According to r²SCAN0, orthorhombic Na2ZnSn2S6 [Fdd2] (r2SCAN+rVV10 optimized structure) has a calculated least direct gap of 3.77 eV. As measured, it has a band gap of 2.71 eV (orthorhombic).
At the r²SCAN0 level, orthorhombic CsGdCdSe3 [Cmcm] shows a calculated band gap of 4.09 eV. When it is measured, the band gap is 2.6 eV (single crystal, (010) face).